Computed values

HfZrFe2Ir2Al2 [P-4m2]
functional: DFT-r2SCAN
electric field gradient (EFG) Vzz at iridium nuclei: -0.85 ×10²¹ V/m²
EFG asymmetry (Ir): 0.81

Ca5Ta4O15 [P-3c1], electrons
functional: r²SCAN+SOC
thermoelectric power at 300 K and a carrier density of 1e+18 cm⁻³: -557 μV K⁻¹
thermoelectric power at 300 K and a carrier density of 1e+19 cm⁻³: -360 μV K⁻¹
thermoelectric power at 300 K and a carrier density of 1e+20 cm⁻³: -175 μV K⁻¹
thermoelectric power at 300 K and a carrier density of 1e+21 cm⁻³: -105 μV K⁻¹